DFT results

When InBPSb (space group R3m) is calculated with PBE+D3(BJ) (remark: without LO-TO splitting), the highest optical phonon frequency at Γ is 685 cm^-1.
We ran DFT (PBEsol) on Sn₈AuPd (space group C222) and found that its calculated band gap is 0.00 eV.